Simulation summary

karrooite (Ti₂MgO₅), temperature: 300, grain: 50
functional: r²SCAN+U
lattice thermal conductivity along the c axis at 300 K (BTE, r2SCAN+U): 10.77 W/(m K)

TiGe2O6 (space group P42/mnm), temperature: 300
functional: r²SCAN+U
lattice thermal conductivity along the c axis at 300 K (BTE, r2SCAN+U): 22.96 W/(m K)

trigonal LaSc₃B₄O₁₂, temperature: 300
functional: r²SCAN+U
lattice thermal conductivity along the c axis at 300 K (BTE, r2SCAN+U): 2.73 W/(m K)
experimental value: LaSc3B4O12 (monoclinic, C2/c): thermal conductivity = 3.2 W/(m K) (single crystal, 300 K, undoped)

Ti₃GeO₈ (space group Cmmm), temperature: 300
functional: r²SCAN+U+rVV10
lattice thermal conductivity along the c axis at 300 K (BTE, r2SCAN+U): 8.61 W/(m K)
κ_L enhancement in the isotopically pure crystal at 300 K (r2SCAN+U+vdW): 0.46 %

Ni₃Mg₂O₈ (space group R3̄m), temperature: 300
functional: r²SCAN+U
lattice thermal conductivity along the c axis at 300 K (BTE, r2SCAN+U): 12.21 W/(m K)

NaCuO2 (space group C2/m), temperature: 300, grain: 20
functional: r²SCAN+U
lattice thermal conductivity along the c axis at 300 K (BTE, r2SCAN+U): 7.41 W/(m K)

Ca2CoTaO6 (space group P21/c), temperature: 300
functional: r²SCAN+U
lattice thermal conductivity along the c axis at 300 K (BTE, r2SCAN+U): 7.40 W/(m K)

tetragonal TiMg₂O₄, temperature: 300
functional: r²SCAN+U
lattice thermal conductivity along the c axis at 300 K (BTE, r2SCAN+U): 14.58 W/(m K)